Simulation summary

| Formula | Symmetry | Case | Functional | Remark | Strain normal to the (0001) plane [%] |
|---|---|---|---|---|---|
| Sc4InN5 | R-3m | -1.6% biaxial strain in the (0001) plane | DFT (PBEsol) | - | 0.794 |
| 24R-SiC | - | +2.4% isotropic strain within the (0001) plane | DFT (PBE) | - | -0.434 |
| t-Te | - | -1% isotropic strain within the (0001) plane | DFT (PBE) | - | 0.630 |
| HfZrSe2Te2 | P-3m1 | +1.5% biaxial strain in the (0001) plane | r2SCAN+D3(BJ) | - | -0.769 |
| YGe2SbTe5 | P3m1 | -0.75% biaxial strain in the (0001) plane | rev-vdW-DF2 | - | 0.570 |
| Sb₂S₃ | R-3m | +0.5% isotropic strain within the (0001) plane | PBE+D3(BJ) | - | -0.523 |
| Mg₃Zn₂O₅ | R-3m | -4.5% isotropic strain within the (0001) plane | DFT (PBE) | - | 2.367 |
| Ti3Hf2C2N3 | R3m | +1.2% biaxial strain in the (0001) plane | DFT (PBE) | - | -0.647 |
| Ru₃Rh | P-6m2 | -1% isotropic strain within the (0001) plane | DFT (PBE) | - | 0.618 |
| Ge₃Si | R-3m | +1% isotropic strain within the (0001) plane | DFT (PBE) | - | -0.337 |
| Sc₃In₂N₅ | R-3m | +1.6% isotropic strain within the (0001) plane | DFT (PBEsol) | - | -0.827 |
| Li₂NiMn₃O₈ | R-3m | +1% isotropic strain within the (0001) plane | DFT (PBE) | not the ground state | -0.691 |
| TiReS₃Se | P3m1 | -2% isotropic strain within the (0001) plane | PBE+D3(BJ) | - | 0.568 |
| 1T-TaSe₂ | - | -3% isotropic strain within the (0001) plane | PBE+D3(BJ) | - | 1.768 |
| Mo₂SSe₃ | P-6m2 | -1.5% isotropic strain within the (0001) plane | PBE+D3(BJ) | - | 0.601 |
| In2Ga2AlAs5 | R3m | +3% biaxial strain in the (0001) plane | DFT (PBEsol) | - | -1.574 |